DFT results

## AgNaTa₂O₆ (silver sodium tantalum oxide) [Amm2, No. 38]
GGA-PBEsol results
remark: doubtful
hole mass (harmonic mean over directions): 1.682 m_e

## Sn₆H₁₆O₄P₂ [P-1, No. 2], biaxially strained by +1.5% in the (100) plane
r²SCAN+D3(BJ) results
hole mass (harmonic mean over directions): 1.492 m_e
energy relative to the unstrained cell: 0.453 meV/atom
mean in-plane stress, positive in tension: 0.342 GPa

## CsPF₄ [C2, No. 5]
r²SCAN results
remark: doubtful
hole mass (harmonic mean over directions): 5.435 m_e

## CdB₂GeO₆ [R-3, No. 148]
r²SCAN results
remark: doubtful
hole mass (harmonic mean over directions): 1.669 m_e

## SnPbGe₄Si₁₀ [Amm2, No. 38], (010) in-plane biaxial strain of +1.5%, no out-of-plane cell relaxation
GGA-PBEsol results
remark: doubtful: the gap is so narrow that the bands may be inverted
hole mass (harmonic mean over directions): 0.128 m_e

## TeF₆ [Im-3m, No. 229], pressure: 6 GPa
HSE06+D3 results
remark: doubtful
hole mass (harmonic mean over directions): 4.544 m_e

## Mg₂HfGeO₆ [R3, No. 146], under uniaxial strain of +1.2% in the [0001] direction
WC results
hole mass (harmonic mean over directions): 1.581 m_e

## Rb2Ge2Se5 [P21/c], on the lattice of K2Ge2Se5
r²SCAN results
remark: doubtful
hole mass (harmonic mean over directions): 5.038 m_e

## Sr₂HgPAs [Cmc2₁, No. 36]
mBEEF results
hole mass (harmonic mean over directions): 0.338 m_e

## Ca₄Zr₃O₁₀ (calcium zirconium oxide) [I4/mmm, No. 139], pressure: 4 GPa
r²SCAN results
hole mass (harmonic mean over directions): 1.390 m_e

## B₇P₃As₂Sb₂ [R3m, No. 160]
TASK results
hole mass (harmonic mean over directions): 0.293 m_e

## LuInOSe2 [P4/nmm]
r²SCAN+SOC results
hole mass (harmonic mean over directions): 0.459 m_e

## B3 BeTe, under uniaxial strain of +2.4% in the [110] direction
LDA results
hole mass (harmonic mean over directions): 0.276 m_e
energy relative to the unstrained cell: 3.859 meV/atom
uniaxial stress, positive in tension: 2.461 GPa

## In₂CS [I-42d, No. 122], under uniaxial strain of +4.5% in the [110] direction
r²SCAN results
hole mass (harmonic mean over directions): 0.201 m_e
median energy of the optical transitions: 4.866 eV
energy relative to the unstrained cell: 12.14 meV/atom
uniaxial stress, positive in tension: 4.129 GPa

## TlRbLi₂TeSe [Pm, No. 6], biaxially strained by +1.5% in the (001) plane
GGA-PBEsol results
remark: doubtful
hole mass (harmonic mean over directions): 0.496 m_e

## Sr₄SbNBr₂ [P2₁/m, No. 11]
AM05 results
hole mass (harmonic mean over directions): 0.405 m_e

## Pb2SrCaS4 [P2/m]
r²SCAN results
hole mass (harmonic mean over directions): 0.368 m_e

## Na₂LiSbTe₄ [I-4, No. 82]
r²SCAN results
remark: doubtful: it relaxed to a cell whose proportions differ from the given one's by over 8%
hole mass (harmonic mean over directions): 1.331 m_e

## Tl₂PdF₃Br [Amm2, No. 38], +6.75% [001]/[100] shear strain
MS0 results
remark: doubtful
hole mass (harmonic mean over directions): 2.222 m_e

## ordered Mg₀.₅Cd₀.₂₅Hg₀.₂₅Te [I-4, No. 82]
WC results
hole mass (harmonic mean over directions): 0.252 m_e

## RbAuC2 [P42/mmc]
GGA-PBEsol results
remark: doubtful
hole mass (harmonic mean over directions): 0.677 m_e

## C26H12Se8 [P-1], on the lattice of C26H12S8
TM results
hole mass (harmonic mean over directions): 0.831 m_e

## MgB₂GeO₆ [R-3, No. 148]
TPSS results
hole mass (harmonic mean over directions): 1.413 m_e

## Cd2Ge3O8 [C2/m], +1.2% uniaxial strain along [100]
r²SCAN results
remark: doubtful
hole mass (harmonic mean over directions): 1.894 m_e